1. Zn2V3MnO8 (space group C2/m): DFT-PBEsol a-axis lattice constant 10.10 angstrom, b 5.799 angstrom, lattice constant c 5.977 angstrom
2. HgZn3S3Te (space group P3m1), Se substituting for Te, 1 in 4: DFT (r2SCAN) a-axis lattice constant 4.004 angstrom, lattice constant c 13.22 angstrom, mean dopant–neighbour distance over the 4 closest atoms 2.446 angstrom, ΔV_atom/V_atom -1.595 %
3. MgScAu (space group P-62m), Pt_Au (next to 3 Mg and 6 Sc), 1/9 substitution: DFT (r2SCAN) a-axis lattice constant 7.364 angstrom, lattice constant c 3.823 angstrom, mean dopant–neighbour distance over the 9 closest atoms 2.829 angstrom, ΔV_atom/V_atom -0.585 %
4. ScCoPdZn (space group F-43m), Pt_Pd, 1/8 substitution: DFT (r2SCAN) a-axis lattice constant 6.119 angstrom, mean dopant–neighbour distance over the 8 closest atoms 2.657 angstrom, ΔV_atom/V_atom 0.078 %